La₂MgSnTe₆ (space group P2₁/m, #11)
functional: r²SCAN+rVV10
density: 6.33 g/cm³
energy above competing phases: 48 meV/atom
cohesive energy: 4.08 eV/atom
states at Fermi level: 0.18 per eV per atom

ThFeC (space group P4₂/mmc, #131)
functional: PBEsol
formation energy: -0.25 eV per atom

Zn₃PtO₅ (space group P6₃/mmc, #194)
functional: r2SCAN
formation energy: -1.18 eV per atom

ZnP₂S₆ (space group I-42d, #122)
functional: TASK
theoretical excess of the least direct gap over the band gap in TASK: 0.10 eV

BaMg₂Sn (space group Cmcm, #63)
functional: r2SCAN
volume: 32.4 Å³ per atom

Zr₂Co₂NiCuAl₂ (space group R3m, #160)
functional: PBEsol
formation energy: -0.48 eV per atom

NiSi₉ (space group Cmcm, #63)
functional: r2SCAN
density: 2.75 g/cm³
energy above competing phases: 85 meV/atom
cohesive energy: 4.69 eV/atom
states at Fermi level: 0.13 per eV per atom

Hf₈Ta₄C₇N₄ (space group P3m1, #156)
functional: r2SCAN
volume: 12.2 Å³ per atom

CsSb (space group P212121), (101) surface
functional: r²SCAN+rVV10
ionization energy: 2.14 eV

CrP₂O₇ (space group P2₁, #4)
functional: r²SCAN+U
bulk modulus: 70 GPa

ordered Zr₀.₅Ti₀.₅Fe₂ (space group F-43m, #216)
functional: r2SCAN
density: 7.11 g/cm³
energy above competing phases: 0 meV/atom
cohesive energy: 5.05 eV/atom
states at Fermi level: 0.66 per eV per atom

FeNbO₂F₄ (space group C2, #5)
functional: r²SCAN+U+rVV10
largest atomic moment: 4.08 μB
magnetisation: 0.00 T
lead of parallel spins over the best other order: -123 meV per magnetic atom

BaFe₂TeO₆ (space group Cmc2₁, #36)
functional: r2SCAN
volume: 13.2 Å³ per atom

MnZr2Se4 (space group C2/m)
functional: r2SCAN
magnetic moment: 0.00 μB per atom

Ga3AlN4 (space group Pmn21), gap: G0W0, wavelength: 589, thickness: 500
functional: r²SCAN with independent particles and G0W0's gap, where absorption reaches 1 per μm
photon energy at which absorption reaches 1 per μm: 4.20 eV

Ga2TiS5 (space group Cm)
functional: r²SCAN+rVV10
volume: 21.1 Å³ per atom

Sr₂SiS₄ (space group P2₁, #4)
functional: r²SCANh
volume: 25.5 Å³ per atom

Fe₂Ni₃Zn (space group Cmmm, #65)
functional: r2SCAN
formation energy: -0.09 eV per atom

NiPd₂F₆ (space group P6₃/mcm, #193)
functional: r²SCAN+U
theoretical band gap: 1.99 eV

LiMnSb (space group P4/nmm, #129)
functional: r²SCAN+rVV10
formation energy: -0.50 eV per atom

Ba2Sr2BeO5 (space group Pmc21)
functional: r²SCAN+rVV10
volume: 16.9 Å³ per atom

CaMnO(AsO₄) (space group C2/c, #15)
functional: HSE06
theoretical least direct gap: 3.45 eV

VB₄ (space group Pnnm, #58), (010) face
functional: r2SCAN
work function: 5.39 eV

Mo2Re2H3 (space group Pbam), (100) surface
functional: r2SCAN
work function: 4.76 eV